Simulation summary

1. α-Ga2O3 (R-3c) with W on 1.56% of the Ga sites (6.5×10²⁰ cm⁻³), periodic array of neutral dopants, at the undoped r2SCAN lattice, no spin-orbit coupling: LAK on r²SCAN geometries (remark: not checked against measurements; one dopant per cell can't show mixed charge states) no. of free carriers per dopant (host conduction or valence band) 0.00
2. selenium-doped SnO2 (space group P42/mnm) with 3.12% of the oxygen substituted (1.7×10²¹ dopant atoms/cm³), dopants neutral and periodically arranged, cell fixed at undoped r2SCAN, Wyckoff site symmetry m, no SOC: DFT (r2SCAN) (remark: not checked against measurements; another form is close in energy, and other methods may prefer it) no. of free carriers per dopant (host conduction or valence band) 0.00
3. GaAlAs2 (P-4m2) with O on 3.12% of the As sites (6.8×10²⁰ cm⁻³), ordered alloy, periodic array of neutral dopants, at the undoped r2SCAN lattice, site symmetry m, no spin-orbit coupling: DFT (r2SCAN) (remark: not checked against measurements; another form is close in energy, and other methods may prefer it; one dopant per cell can't show mixed charge states) no. of free carriers per dopant (host conduction or valence band) 0.00
4. SiC (polytype 4H, P63mc) with 7.6×10²⁰ cm⁻³ of Zn impurities at 1.56% occupancy of the Si sublattice, ordered array of neutral impurities on hexagonal (h) sites, 4 nearest-neighbor C, pure host's r2SCAN lattice, local symmetry 3m, spin-orbit coupling neglected: TASK on r²SCAN geometries (remark: not checked against measurements; another form is close in energy, and other methods may prefer it; one dopant per cell can't show mixed charge states) no. of free carriers per dopant (host conduction or valence band) 0.00
5. InAlP2:Ge (P-4m2, 12.5% of In sites, [Ge] = 1.4×10²¹ cm⁻³), atomically ordered alloy, neutral dopants on a regular lattice, r2SCAN cell of the dopant-free crystal, SOC off: DFT (r2SCAN) (remark: not checked against measurements; one dopant per cell can't show mixed charge states) no. of free carriers per dopant (host conduction or valence band) 0.00
6. β-phase Ga2O3 (C2/m) doped on Ga sites to Tl/(Tl + Ga) = 1.67 at.% (6.3×10²⁰ Tl atoms/cm³), ordered array of neutral impurities, 6 nearest-neighbor O, pure host's r2SCAN lattice, local symmetry Cs, spin-orbit coupling neglected: LAK on r²SCAN geometries (remark: not checked against measurements; another form is close in energy, and other methods may prefer it) no. of free carriers per dopant (host conduction or valence band) 0.00
7. heavily doped InP (F-43m) with 3.12% substitution of In by Sc ([Sc] = 6.1×10²⁰ cm⁻³), periodic impurity array (q = 0), undoped r2SCAN+rVV10 latt. params., w/o SOC: HSE06 on r²SCAN geometries (remark: not checked against measurements) no. of free carriers per dopant (host conduction or valence band) 0.00, theoretical energy gap of the pure host crystal 1.393 eV, theoretical bandgap from the top of the filled bands to the bottom of the empty bands in the doped cell, on the sampled k-mesh 1.525 eV
8. ZnO (P63mc) at a doping level of 2.6×10²¹ cm⁻³ (6.25% substitution of Zn by Pb), regularly spaced neutral dopants, constrained to the pristine r2SCAN cell, no SO coupling: HSE06 on r²SCAN geometries (remark: not checked against measurements; one dopant per cell can't show mixed charge states) no. of free carriers per dopant (host conduction or valence band) 0.00
9. 2H-MoTe2 (P63/mmc) with O on 2.08% of the Te sites (5.4×10²⁰ cm⁻³), bulk layered crystal, periodic array of neutral dopants, at the undoped r2SCAN+rVV10 lattice, no spin-orbit coupling: LAK on r²SCAN+rVV10 geometries (remark: not checked against measurements) no. of free carriers per dopant (host conduction or valence band) 0.00
10. 2H-MoTe2 (P63/mmc) with S on 2.08% of the Te sites (5.4×10²⁰ cm⁻³), bulk layered crystal, periodic array of neutral dopants, at the undoped r2SCAN+rVV10 lattice, no spin-orbit coupling: LAK on r²SCAN+rVV10 geometries (remark: not checked against measurements) no. of free carriers per dopant (host conduction or valence band) 0.00
11. 2H-MoTe2 (P63/mmc) with Ti on 4.17% of the Mo sites (5.4×10²⁰ cm⁻³), bulk layered crystal, periodic array of neutral dopants, at the undoped r2SCAN+rVV10 lattice, site symmetry mm2, no spin-orbit coupling: LAK on r²SCAN+rVV10 geometries (remark: not checked against measurements; another form is close in energy, and other methods may prefer it; one dopant per cell can't show mixed charge states) no. of free carriers per dopant (host conduction or valence band) 0.00
12. heavily doped GaAs (F-43m) with 1.56% substitution of Ga by Tl ([Tl] = 3.4×10²⁰ cm⁻³), regularly spaced neutral dopants, constrained to the pristine r2SCAN cell, no SO coupling: DFT (r2SCAN) (remark: not checked against measurements) no. of free carriers per dopant (host conduction or valence band) 0.00